Computed values

formula	space group	system	functional	remark	result
Li4BaSrO4	C2/m	-	DFT-PBEsol	doubtful	θD from elastic constants 360.6 K
Pd-Au-Al compound Pd3Au2Al	Cmmm, #65	(010) surface, slab thickness = 18.6 Å	DFT-HSE06	-	DOS within ~0.2 eV of EF 0.232 states/eV per atom